[r²SCAN] tetragonal pentavanadium trisilicide, dilute Ga impurity (remark: it replaces Si; with a chemical potential of -1.19 eV for the replaced atom): solution energy referenced to the solute's elemental chemical potential = -0.19 eV
[r²SCAN] Ni₃Sn(PO₄)₄(001) slab (Pm), O termination above P, O, 2 O and Ni, from the bulk band edges (remark: The electron affinity lies outside the usual range, so it may be wrong): IP = 9.6 eV
[r2SCAN with HSE06 band edges] Hf3SiO8 (I-42m), Cl on O's site, site 8i at 0.2 0.2 0.42, in the growth that favours it most (remark: further charges may be stable): formation energy with the Fermi level at midgap = 1.02 eV
[r2SCAN with HSE06 band edges] AgAlSeS (Cc), vacancy on the Ag sublattice (V(Ag)) (remark: further charges may be stable): (0/-) acceptor level above the valence band = 0.43 eV, (0/-) acceptor level below the conduction band = 2.25 eV